Calculated properties

With MACE-MPA-0 (machine-learned potential), we obtain for GaAlNP (Pmn2₁) a softest optical mode frequency at q = 0 (negative if unstable) of 103.8 1/cm.
Calculations on TiMoN (P4/nmm) with r²SCAN+D3(BJ) yield a computed electronic band gap of 0.00 eV.